Calculations on SnZnLi₂S₄ (space group Pmn2₁, #31) with GGA-PBE yield a mh* (harmonic average over directions) of 0.760 m₀ and a relative energy E_rel (reference: I4̄ structure) of 5.01 meV atom⁻¹.

With GGA-PBE, we obtain for cobalt triphosphide (CoP₃) (space group Im3̄, #204) ((111)-plane biaxial strain: -0.75%) (remark: doubtful) a mean density of states in a window of roughly ±0.4 eV centred on EF of 0.050 states/eV per atom.

With GFN1-xTB (tight binding), we obtain for Ga₄NAs₃ (space group R3m, #160) an average volume per atom of 21.1 Å³ per atom.

With GGA-PBE, we obtain for Al₃AsSb₂ (space group P3m1, #156) an average electron effective mass of 0.19 m₀.

Calculations on NaBiO2 (space group C2/c) (+1.5% uniaxial strain along [001]) with PBE+D4 yield a mh* (harmonic average over directions) of 0.443 m₀, a ΔE vs. the undeformed cell of 1.313 meV atom⁻¹ and a uniaxial normal stress (compression negative) of 1.792 GPa.

Calculations on NiRuErSi₂ (space group I4̄m2, #119) with GGA-PBE yield a magnetic moment of 0.51 Bohr magnetons per atom.

With r²SCAN, we obtain for Al₂Cu₉Ru (space group P3̄m1, #164) (external pressure of 7.5 GPa) a dilatation ΔV/V of -4.045 %.

With r²SCAN, we obtain for InGaAl2O6 (space group R3) (remark: doubtful) a mh* (harmonic average over directions) of 1.984 m₀.

Calculations on rock-salt LiBr (space group Fm-3m) with r²SCAN yield a computed min. direct gap of 5.995 eV. Experimentally, it has a band gap of 7.95 eV (NaCl structure).

Calculations on PbZnSSe (space group Pmm2) with GGA-PBEsol yield a ρ of 6.387 g/cm³, an average nearest-neighbor distance of 2.555 angstrom, an a of 4.082 angstrom, a b lattice parameter of 5.489 angstrom, a unit-cell parameter c of 4.451 angstrom and a ⟨dNN⟩ (Zn site, 4-fold coordination) of 2.552 angstrom.

With HSE, we obtain for SrZrO3 (space group Pm-3m) (at 5 GPa) a computed bandgap energy of 4.98 eV.

With DFT-LDA, we obtain for AlGa₄P₅ (space group R3m, #160) ((0001)-plane biaxial strain: -2.25%) a mh* (harmonic average over directions) of 0.245 m₀, a ΔE vs. the undeformed cell of 13.59 meV atom⁻¹ and a direction-averaged in-plane stress σip (positive for tension) of -4.940 GPa.